{"compound": "first transition state in the aqueous cleavage of the Si-O bond of Si(OH)2F-OSi(OH)3 (a cluster model of SiO2) by HF with HCl", "system": "3 further explicit waters, etchant at 1 mol/L, its parts already together, associative path; at this point: Si-F forms and H transfer", "method": "B3LYP-D4/C-PCM", "Si–O(leaving group) distance [angstrom]": 1.622, "absolute value of the imaginary frequency [cm⁻¹]": 209, "forming Si–F bond distance [angstrom]": 2.231, "forming bond–leaving group bond angle [degrees]": 84}